Simulation summary

Calculations on gaseous InBr3(SMe2)⁻ (doublet, anion of: tribromo(dimethyl sulfide)indium) with ωB97X-D3(BJ) yield a largest Br–In–S bond angle of 87 °.